Calculated properties

Q: What does HSE06 ΔSCF on r²SCAN+rVV10 geometries give for a Hf atom (bonded to 4 N, and to 2 O of the surface) of intact adsorbed Hf(NMe2)4 on hydroxylated m-HfO₂(001) at a bridging OH coverage of 7.6 nm⁻² (0.95 nm⁻² coverage) (remark: its lab check passed, but had no case like this; at best metastable, as a reacted form is lower; less sure for a transition metal in a compound)?
A: The core-level Hf 4f7/2 binding-energy shift (relative to the substrate's own line) is -0.54 eV.

Q: What does B2GP-PLYP-D3(BJ)//ωB97X-D3(BJ) give for the gas-phase dissociative ionization e⁻ + ScCp2H → ScCp2 + H⁺ + 2 e⁻ (remark: not checked against measurements)?
A: The thermochemical threshold energy at 0 K is 16.50 eV.

Q: What does r²SCAN give for Cu in Fm3̄m (under (001)[110] shear, all other stress components relaxed) (remark: past the first instability in r2SCAN)?
A: The strain energy (at 14% shear strain) is 54.2 meV/atom.

Task: estimate the r²SCAN+rVV10 result for a wurtzite Al₀.₆₇Sc₀.₃₃N(0001) film sandwiched between two Mo(110) electrodes under short-circuit boundary conditions (8 cation planes thick, ordered alloy with zigzag chains of the rarer cation, bcc Mo strained to fit the film, abrupt single-domain model, with 1/3 N removed and 1/3 O added for each outermost cation at its top interface, polarized away from the top interface, at the interface that the polarization points away from) (remark: not checked against measurements).
Answer: areal density of contacts from the film's Al to the electrode's Mo 12.1 per nm², shortest length of contacts from the film's Al to the electrode's Mo 2.69 Å, mean length of contacts from the film's Al to the electrode's Mo 3.02 Å, areal density of contacts from the film's Sc to the electrode's Mo 13.3 per nm², shortest length of contacts from the film's Sc to the electrode's Mo 2.70 Å and mean length of contacts from the film's Sc to the electrode's Mo 3.22 Å

Q: What does HSE06 + one-dimensional multiphonon theory give for an O self-interstitial (Oᵢ) in HfZrO₄ in Pc (total spin moment of 0 μB in the +2 charge state and 1 μB in the +1 charge state, with a metastable structure in the +2 charge state) (remark: one charge is never the lowest (negative U); one vibration describes it poorly; the host also self-traps holes; such values missed their lab check badly, and real capture can be far faster)?
A: The direct multiphonon capture cross-section at 300 K (hole capture at charge +1) is 1.2e-24 cm², the direct multiphonon capture cross-section at 450 K (hole capture at charge +1) is 7.9e-22 cm² and the direct multiphonon capture coefficient at 300 K (hole capture at charge +1) is 9.2e-18 cm³/s.

Task: estimate the r²SCAN result for a Zn atom (with a share of the trapped electrons; neighbours O at 1.87 and 2.00 Å; nearest metal Zn at 2.35 Å; 1.99 Å from the defect) at an O vacancy holding one H (charge -1; as H on metal; the missing O was bonded to 1 In and 3 Zn; nearest metals Zn at 1.9 Å, Zn at 2.0 Å, Zn at 2.1 Å, In at 2.6 Å and Zn at 3.1 Å) in amorphous InZnO_x (In/Zn = 1/5) (remark: not checked against measurements; a learned potential made the glass; metals trap two of the electrons, and in HSE06 such forms are almost never as stable as charge +1; without the cell's charged background, about 0.2 eV higher per unit of positive charge; with the core hole its sign may differ).
Answer: initial-state Zn 1s binding-energy shift (relative to its element's mean in the defect-free film) 1.28 eV and initial-state Zn 1s binding-energy shift (relative to the same atom without the defect) 1.13 eV

Task: estimate the rev-vdW-DF2 result for the band of the Si-O stretch of OH bonded to Si (mixed with the bend of OH bonded to Si; motion of the slab's own bonds; the lower in wavenumber of 2 such; 2 modes per cell) at the reacting site after the step O-Ru(C5H5)* + H2O + H2O → O-Ru(OH)* + CpH + H2O (earlier: RuCp2 binds at O-H and loses Cp as CpH) on low-cristobalite SiO₂(101) (single-silanol coverage: 4.9 nm⁻²) (in-plane cell area of 1.6 nm²) (remark: not checked against measurements; the product may have lower forms).
Answer: infrared intensity (per cell, field normal to the surface) 90 km/mol

Q: What does HSE06-D3(BJ)//r²SCAN+rVV10 give for the reaction Si-H* + Ta(NMe2)5 → Si-Ta(NMe2)4* + HNMe2 (ligand exchange on a hydrogen-ended surface) on Si(111):H (one H per top-layer Si) (in-plane supercell area of 1.15 nm²) (remark: not checked against measurements)?
A: The adsorption energy before reaction (negative if bound) is -0.76 eV, the reaction energy (from the separated reactants to the separated products) is 0.19 eV, the reaction energy (from the separated reactants to the separated products, at the best site found) is 0.12 eV, the reaction energy (from the separated reactants to the adsorbed products, before desorption) is -0.30 eV and the desorption energy of the gaseous product is 0.48 eV.

Task: estimate the r²SCAN+rVV10//rev-vdW-DF2 result for the elementary step cyclo[CCH(O)CH₂CH₂CCHCH₂CH₂]* + O* -> cyclo[CCH(O)CH₂CH₂CCHCHCH₂]* + OH* on the Rh(100) surface (remark: not checked against measurements).
Answer: reaction energy (each species adsorbed separately) -0.61 eV

Q: What does LAK on r²SCAN geometries give for an O atom (bonded to 3 Ga at 1.84 to 2.01 Å) in amorphous GaZnO_x (Ga/Zn = 1/1) (quenched sample no. 4, free of defects) (remark: such values missed their lab check; a learned potential made the glass)?
A: The quadrupole coupling C_Q of ¹⁷O is 4.79 MHz.

Task: estimate the r²SCAN with half a core hole result for an O atom (neighbours Ga at 1.85 Å (which has 4 O), Ga at 1.87 Å (4 O), Ga at 2.03 Å (4 O); 2.97 Å from the defect) at an O vacancy (charge +2; the missing O was bonded to 3 Ga and 1 Zn; nearest metals Ga at 1.9 Å, Zn at 2.4 Å, Ga at 2.4 Å, Ga at 2.5 Å and Ga at 3.2 Å) in amorphous GaZnO_x (Ga/Zn = 5/1) (broadening width 1 eV, energies corrected to reproduce the experimental peak in ZnO) (remark: not checked against measurements; a learned potential made the glass).
Answer: peak cross-section of the O K-edge absorption (1st of 5 peaks) 0.94 Mb, peak cross-section of the O K-edge absorption (2nd of 5 peaks) 0.83 Mb, peak cross-section of the O K-edge absorption (3rd of 5 peaks) 0.90 Mb, peak cross-section of the O K-edge absorption (4th of 5 peaks) 0.74 Mb and peak cross-section of the O K-edge absorption (5th of 5 peaks) 0.77 Mb

Task: estimate the LAK on r²SCAN geometries result for an O atom (neighbours Ga at 1.83 Å (which has 3 O), Ga at 1.88 Å (4 O), Zn at 2.17 Å (4 O); 3.16 Å from the defect) at an O vacancy holding one H (charge 0; as H on metal; the missing O was bonded to 2 Ga and 2 Zn; nearest metals Ga at 1.8 Å, Ga at 2.0 Å, Zn at 2.1 Å, Zn at 2.7 Å and Zn at 2.8 Å) in amorphous Ga-Zn oxide (Ga:Zn = 2:1) (remark: not checked against measurements; a learned potential made the glass; this form is never the stable one in HSE06).
Answer: isotropic ¹⁷O hyperfine coupling -53.7 MHz, principal ¹⁷O hyperfine value (smallest in size) -46.6 MHz, principal ¹⁷O hyperfine value (middle in size) -46.9 MHz and principal ¹⁷O hyperfine value (largest in size) -67.5 MHz

Task: estimate the LC-ωPBE-D3(BJ)/SMD//B3LYP-D4 result for the aqueous cleavage of the Mo-O bond of MoO2(OH)-OMoO2OH (a cluster model of MoO3) by HF (6 further explicit waters, etchant at 1 mol/L, a path on which the metal first binds the new group) (remark: this method missed its lab check; includes the metal's uptake of water; the metal may hold too few waters; forms with a further bridge, which can be much lower, were left out).
Answer: Gibbs energy of the product complex relative to the separated reactants (25 °C) 6.0 kJ/mol

Task: estimate the HSE result for Ti on the Zn site (Ti_Zn) in sphalerite ZnTe (most favourable atomic arrangement for each defect charge) (remark: not checked against measurements).
Answer: change in formation energy at a hydrostatic volume change of -1.5% (charge 0) 50 meV, change in formation energy at a hydrostatic volume change of +1.5% (charge 0) -48 meV, change in formation energy at -2% biaxial strain in the (001) plane in the most favourable orientation (charge 0) 55 meV, change in formation energy at +2% biaxial strain in the (001) plane in the most favourable orientation (charge 0) -65 meV, change in formation energy at -1% strain under uniaxial stress along [110] in the most favourable orientation (charge 0) 14 meV and change in formation energy at +1% strain under uniaxial stress along [110] in the most favourable orientation (charge 0) -16 meV

Q: What does r²SCAN give for a complex of Li on the Ga site and Sc on the Ga site (Li_Ga–Sc_Ga) in wurtzite GaN in P6₃mc (spin magnetic moments of 1 and 0 μB in charge states -1 and -2, respectively) (remark: this method missed its lab check)?
A: The transition level above valence band (-1/-2) is 0.69 eV and the transition level below conduction band (-1/-2) is 1.67 eV.

Task: estimate the HSE result for a complex of C on the O site and F on the O site (C_O–F_O) in monoclinic ZrO₂ in P2₁/c (charge 0, spin 1/2, on the O site with 4 Zr at a mean 2.21 Å and the O site with 3 Zr at a mean 2.09 Å, about C1 symmetry, nucleus: Zr with 6 O at 2.08 to 2.26 Å and 1 C at 2.27 Å, 2.27 Å from the atom with the most spin) (remark: this charge is never the stable one; the isotropic part is numerically unsure by about 3 MHz; the isotropic part lacks core polarization).
Answer: isotropic ⁹¹Zr hyperfine coupling a -41.4 MHz

When CdS (P63mc) is measured, the defect level below the conduction band is 28.6 meV, or 0.0286 eV (for Li, donor, interstitial) and the defect level below the conduction band is 28 meV (for Li, donor, interstitial Li).
Task: estimate the DD-RSH-CAM + a hydrogenic model with r²SCAN's band mass result for Li at an interstitial site (Liᵢ) in zincblende CdS in F4̄3m (remark: a lower state may be missing; this method missed its lab check).
Answer: transition level above valence band (+1/0) 2.65 eV and transition level below conduction band (+1/0) 0.03 eV

Task: estimate the r²SCAN-D4/SMD//B3LYP-D4 result for scission of the Si–P linkage in Si(OH)₃–PH₂ (cluster representing Si:P) by the HF₂⁻ anion in water (microsolvated by 3 extra waters, 1 mol/L etchant, associative route) (remark: this method missed its lab check).
Answer: Gibbs energy barrier at 25 °C (largest rise from the reactants or any minimum reached first) 47.0 kJ/mol and log10 of the Eyring rate per bond in s⁻¹ (25 °C, 1 mol/L of etchant) 4.6

Task: estimate the rev-vdW-DF2 result for MoF₆* + Si* → MoF₅* + SiF* at the Si-terminated (110) facet of Mo₃Si with 8.9 Si per nm² already preadsorbed (in-plane cell area 1.35 nm²) (remark: this method missed its lab check on clean surfaces' barriers; the barrier may be far too high, as the path may not begin at the reactant's lowest pose; the barrier may be too low, as DFT didn't follow the whole path; DFT didn't follow the whole path).
Answer: activation barrier from the separately adsorbed reactants 1.14 eV

Q: What does LAK on r²SCAN geometries give for an O atom (bonded to 1 In, 1 Ga and 2 Zn; 2.75 Å from the defect) at an O vacancy holding one H (charge -1; as H on metal; the missing O was bonded to 1 In, 2 Ga and 1 Zn; nearest metals Ga at 1.8 Å, In at 1.9 Å, Ga at 2.3 Å, Zn at 2.3 Å and Ga at 3.5 Å) in amorphous In-Ga-Zn oxide (In:Ga:Zn = 3:2:1) (remark: such values missed their lab check; a learned potential made the glass; metals trap two of the electrons, and in HSE06 such forms are almost never as stable as charge +1)?
A: The quadrupole coupling C_Q of ¹⁷O is 2.46 MHz.

Task: estimate the r²SCAN+rVV10 result for a surface Ni atom (bonded to 4 Si, and to C and Al of the adsorbate; 0.3 Å above the adsorbate-free surface's top heavy atom) beside intact adsorbed AlMe2(OiPr) on pristine (010) facet of Pnma NiSi (smallest lattice constant b) (0.44 nm⁻² coverage) (remark: the thin slab distorts; the surface is metastable, as it has a lower form; at best metastable, as a reacted form is lower).
Answer: shortest bond length Ni-Si 2.30 Å, longest bond length Ni-Si 2.40 Å, bond length Ni-C (to the adsorbate) 2.30 Å and bond length Ni-Al (to the adsorbate) 2.60 Å

Task: estimate the DD-r²SCAN result for a complex of Sc on the Si site and vanadium on the Si site in 4H-SiC (most favourable atomic arrangement for each defect charge) (remark: not checked against measurements).
Answer: lowest principal value of the elastic dipole (positive if it expands the crystal) (charge -1, Fermi level at the valence band top) 17.6 eV, middle principal value of the elastic dipole (positive if it expands the crystal) (charge -1, Fermi level at the valence band top) 19.0 eV and highest principal value of the elastic dipole (positive if it expands the crystal) (charge -1, Fermi level at the valence band top) 23.5 eV

Q: What does optB88-vdW on rev-vdW-DF2 geometries give for an ordered monolayer of the alkyne C20H38 (C-H* + R-C≡CH → C-CH=CHR*, R = octadecyl) on H-capped diamond(111), each top C atom bonded to exactly one H (molecular coverage 4.56 nm⁻², 1 per periodic cell) (remark: this kind of calculation missed its lab check; such changes were mostly too negative)?
A: The change in work function on coating (the step in the vacuum level, with no band bending) is -0.48 eV.

Q: What does r²SCAN+rVV10//rev-vdW-DF2 give for atomic H adsorbed on Al-terminated RuAl(100) precovered with 2.5 Me-amd per nm² (1.61 nm² cell, Me-amd: N,N'-dimethylacetamidinate) (remark: the same calculation in rev-vdW-DF2 missed its lab check on clean surfaces; the clean surface's cell may differ in width)?
A: The change in adsorption energy from the clean surface (positive if weaker) is -0.23 eV.

Task: estimate the ωB97M-V/SMD//B3LYP-D4 result for the aqueous cleavage of the In-O bond of In(OH)2(H2O)-OZn(OH)(H2O)2 (a cluster model of an oxide of In, Ga, Zn or Sn, such as IGZO or ITO) by oxalic acid (3 additional explicit waters, etchant concentration 1 mol/L, via initial coordination of the entering group to the metal) (remark: this method missed its lab check; includes the metal's uptake of water; the metal may hold too few waters; forms with a further bridge, which can be much lower, were left out).
Answer: electronic energy of the second transition state relative to the separated reactants (In-O forms) -163.5 kJ/mol and electronic energy of the third transition state relative to the separated reactants (In-O breaks and H transfer) -135.1 kJ/mol

Task: estimate the r²SCAN with semicore states result for an In atom (bonded to 5 O at 2.10 to 2.22 Å) in amorphous InGaO_x (In/Ga = 1/2) (quenched sample no. 5, free of defects) (remark: such values missed their lab check, which had only other elements; a learned potential made the glass).
Answer: quadrupole coupling C_Q of ¹¹⁵In 205 MHz

Task: estimate the PBEsol on rescaled r²SCAN geometries result for a free-standing 0.92 nm diameter [100] nanowire of HfSi2 in Cmcm (15 atoms per repeat, as Hf5Si10) (remark: partly reconstructed from the ideal cut; its moments gain little, and may vanish with more k-points).
Answer: largest atomic magnetic moment 0.11 μB, lowest atomic magnetic moment (negative if opposed to the largest) 0.00 μB and net sum of the atomic magnetic moments (per 15-atom cell) 0.35 μB

Task: estimate the r²SCAN result for a complex of N on the O site and a Zn-on-Ga antisite (N_O–Zn_Ga) in InGaZnO₄ in P2/m (cations ordered, O site, first shell of 2 Ga + 2 Zn with mean distance 1.99 Å, m_tot = 2 μB at q = +2 and 1 μB at q = +1, metastable (not lowest-energy) state at q = +1) (remark: one charge is never the lowest (negative U); from an extrapolated curve; such barriers missed their lab check, and real ones can be far lower).
Answer: classical capture barrier from the configuration-coordinate curves (electron capture at charge +2) 0.03 eV, Marcus capture barrier (electron capture at charge +2) 0.02 eV and Marcus capture barrier (hole capture at charge +1) 0.01 eV

Task: estimate the PBEsol on r²SCAN geometries result for amorphous Cu₅₀Zr₅₀ with one added Ga atom (relaxation started from the biggest holes in the network, averaged over sites) (remark: not checked against measurements; a learned potential made the glass; other atoms move most in some hops).
Answer: solution energy at the easiest hop's saddle (against bulk Ga) 0.19 eV

Task: estimate the LAK on r²SCAN geometries result for an O atom (bonded to 1 In and 2 Ga at 1.81 to 2.20 Å) in amorphous InGaO_x (In/Ga = 1/5) (quenched sample no. 6, free of defects) (remark: such values missed their lab check; a learned potential made the glass).
Answer: quadrupole coupling C_Q of ¹⁷O 4.90 MHz

Task: estimate the rev-vdW-DF2 result for the CH₃I adsorbate on Pt(111) (remark: this method missed its lab check on binding energies).
Answer: harmonic free energy of adsorption at 10 Pa (200 °C) 0.08 eV, harmonic free energy of adsorption at 10 Pa (300 °C) 0.31 eV and harmonic free energy of adsorption at 10 Pa (400 °C) 0.53 eV

Task: estimate the RPBE//rev-vdW-DF2 result for RuCp2 adsorbed on Ru(0001) precovered with 7.5 CO per nm² (in-plane cell area 1.59 nm²) (remark: the same calculation in rev-vdW-DF2 missed its lab check on clean surfaces).
Answer: adsorption energy (negative if bound) 1.16 eV and change in adsorption energy from the clean surface (positive if weaker) 0.63 eV